DFT results

Ru(CH$_{3}$C(O)CHC(CH$_{2}$)O)* → Ru* + CH$_{3}$C(O)CHC(CH$_{2}$)O* on Ru(10-11) / optB88-vdW//rev-vdW-DF2 (remark: the same calculation in rev-vdW-DF2 missed its lab check) / E$_{a}$ from the adsorbed reactant: 0.74 eV